Calculated properties

Zn2Ga3AlO8 in R-3m, No. 166, biaxially strained by +3% in the (0001) plane / DFT-HSE06 / theoretical Eg: 4.29 eV
Cs2Pb2I2Cl3Br in Amm2, No. 38 / DFT-HSE06 / theoretical Eg: 2.34 eV
RbAgHfF6 in P312, No. 149, at the lattice parameters of KAgHfF6 / optB88-vdW / theoretical Eg: 3.19 eV
CaGaAlS4 in Cmcm, No. 63 / DFT-r2SCAN / orientationally averaged electronic relative permittivity εr,∞: 4.601 / long-wavelength index of refraction (isotropic average): 2.145
Cs2LiAg3F6 in C2 / HISS / theoretical Eg: 4.09 eV
BaNiZnF6 in P312 / WC (remark: without LO-TO splitting) / ω_max(Γ): 441 cm⁻¹
LiIBr2 in C2/m, No. 12 / AFQMC / cohesive energy Ec: 2.330 eV atom⁻¹
Co4CuAgAl2 in Cmmm, No. 65, biaxially strained by +4.5% in the (001) plane / PBEsol+DMFT / max. long-lived d moment (PM state): 1.078 Bohr magnetons / maximum equal-time d-shell moment: 1.645 Bohr magnetons / QP mass enhancement: 3.634
Mg3Y6Cu2Ni in Cmmm, No. 65, biaxially strained by -0.5% in the (010) plane / DFT-PBEsol / lowest zone-center optical phonon frequency (negative if imaginary): 62.94 cm⁻¹
V5Ge in Cmmm, No. 65, at p = 10 GPa / mBEEF / average DOS within approximately ±0.2 eV of the Fermi level: 0.830 states/eV per atom
CuAu-ordered GaAlAs2, -2.25% (100) biaxial strain, out-of-plane dimension fixed / DFT-PBEsol / E_strained − E_unstrained: 13.34 meV atom⁻¹ / mean biaxial stress (tension positive): -4.299 GPa
Fe2Co3Si in P-3m1 / TM / theoretical Eg: 0.00 eV
CaGaSiN in P4/nmm / PET-OMAD-S (machine-learned potential) (remark: without LO-TO splitting) / ω_max(Γ): 955 cm⁻¹
Mo3VSi4 in Pmmm, No. 47 / PET-OMat-S (machine-learned potential) / lowest zone-center optical phonon frequency (negative if imaginary): -153.3 cm⁻¹
AlIn2GaPSb3 in Pm / DFT-HSE06 / formation energy per atom: -0.20 eV atom⁻¹
Bi2Sb2S3 in R-3m, No. 166 / rVV10 / modulus of rigidity (Hill average): 21.65 GPa / Young's modulus (Voigt–Reuss–Hill average): 55.18 GPa / elastic stiffness c11: 87.98 GPa / elastic stiffness c12: 30.40 GPa / elastic stiffness c13: 28.12 GPa / elastic stiffness c33: 42.42 GPa
RbK3Cu4O4 in Imm2 / HSE12s (remark: doubtful) / effective mass of electrons: 1.14 m0
GeSbSe3 in R3m, No. 160 / rVV10 (remark: without LO-TO splitting) / ω_max(Γ): 211 cm⁻¹
HfNbNi in Ima2, No. 46 / WC / average DOS within approximately ±0.2 eV of the Fermi level: 1.023 states/eV per atom
zinc-blende SiGe, shear strain of +1.5% between the [001] and [110] directions / GFN1-xTB (tight binding) / E_strained − E_unstrained: 0.752 meV atom⁻¹ / shear stress component: 0.734 GPa
Sr2Zn3O5 in Immm, No. 71 / DFT-HSE06 / theoretical Eg: 2.01 eV
Ca8Cd3Ag in P422, No. 89, at the lattice parameters of Ca8Zn3Ag / PET-MAD-S 1.6 (machine-learned potential) / lowest zone-center optical phonon frequency (negative if imaginary): 34.54 cm⁻¹
In3GaSb4 in R-3m, No. 166 / PET-OMat-S (machine-learned potential) / volume per atom: 27.7 Å3/atom
ZnCdHfO4 in Amm2, No. 38 / MACE-MPA-0 (machine-learned potential) / volume per atom: 13.3 Å3/atom
Sr3As2 (strontium arsenide) in P-3m1, No. 164 / PBEsol+D3 / theoretical Eg: 0.79 eV
CsLi2Sb in Amm2, No. 38 / DFT-PBEsol / Debye temperature (elastic): 166.8 K
Al5N3As2 in R3m, No. 160 / DFT-r2SCAN / theoretical Eg: 0.00 eV
LiBeZrAu in F-43m, No. 216 / PET-OMAD-S+D3(BJ) (machine-learned potential) / modulus of rigidity (Hill average): 32.32 GPa / Young's modulus (Voigt–Reuss–Hill average): 89.37 GPa / elastic stiffness c11: 147.5 GPa / elastic stiffness c12: 116.7 GPa / elastic stiffness c44: 52.80 GPa / ν_VRH: 0.383
Hf2MoRu in P4/mmm, No. 123 / DFT (LDA) / volume per atom: 16.6 Å3/atom
FeCo4Pd in P2/m, No. 10 / DFT-PBEsol (remark: without LO-TO splitting) / ω_max(Γ): 306 cm⁻¹
SiH3Br (silyl bromide) in Cmc21, No. 36, at p = 4 GPa / rVV10 / theoretical minimum direct energy gap: 4.285 eV
V2ReCuAs2 in Imma, No. 74 / PET-MAD-S 1.6 (machine-learned potential) / highest Γ-point phonon frequency of the simulation cell: 343.4 cm⁻¹